First-principles data

According to r²SCAN, Ce₃CmO₈ (space group Pm3̄m, No. 221) has a mass per unit volume of 8.27 g/cm3, a formation energy with respect to competing phases of 3 meV per atom and a cohesive energy of 6.74 eV/atom.
According to r2SCAN+rVV10, TlTbS₂ (space group P6₃/mmc, No. 194) has a mass per unit volume of 6.86 g/cm3.
According to r2SCAN+rVV10, MgCdGeTe₄ (space group I4̄, No. 82) has a mass per unit volume of 5.21 g/cm3, a formation energy with respect to competing phases of 39 meV per atom and a cohesive energy of 2.89 eV/atom.
According to r²SCAN, Ta₄V₁₂Ge₃C₁₂As₃ (space group Pmm2, No. 25) has a mass per unit volume of 8.02 g/cm3, a cohesive energy of 6.38 eV/atom and a density of states at the Fermi level of 0.39 per eV per atom.
According to r2SCAN+U, pre-perovskite PTO (space group I4/m, No. 87) has a mass per unit volume of 6.81 g/cm3 and a formation energy with respect to competing phases of 7 meV per atom. Measurements on PbTiO3 (P4mm) find a density of 7.9 g/cm³ (single crystal).
According to r2SCAN+rVV10, Zn₅In₄Ga₄S₁₇ (space group I4̄, No. 82) has a mass per unit volume of 4.07 g/cm3, a formation energy with respect to competing phases of 44 meV per atom and a cohesive energy of 3.61 eV/atom.
At the r²SCAN level, LaUS₂ (space group R3̄m, No. 166) shows a mass per unit volume of 7.65 g/cm3, a cohesive energy of 5.90 eV/atom and a density of states at the Fermi level of 0.59 per eV per atom.
According to r²SCAN, Ta₂Ge₂C (space group P3̄m1, No. 164) has a mass per unit volume of 10.83 g/cm3, a formation energy with respect to competing phases of 253 meV per atom, a cohesive energy of 6.43 eV/atom and a density of states at the Fermi level of 0.38 per eV per atom.
At the r²SCAN level, Sr6Ag3Te8 (space group R-3m) shows a mass per unit volume of 5.29 g/cm3, a formation energy with respect to competing phases of 48 meV per atom, a cohesive energy of 3.63 eV/atom and a density of states at the Fermi level of 0.36 per eV per atom.
According to r²SCAN, FeNi2Te (space group Cmcm) has a mass per unit volume of 8.21 g/cm3, a formation energy with respect to competing phases of 87 meV per atom, a cohesive energy of 4.13 eV/atom and a density of states at the Fermi level of 0.69 per eV per atom.
According to r2SCAN+U, Y18MgMo5O36 (space group P3) has a mass per unit volume of 5.24 g/cm3 and a formation energy with respect to competing phases of 11 meV per atom.
According to r²SCAN, Co₂AlGe (space group Pmma, No. 51) has a mass per unit volume of 7.76 g/cm3, a formation energy with respect to competing phases of 75 meV per atom, a cohesive energy of 4.48 eV/atom and a density of states at the Fermi level of 0.28 per eV per atom.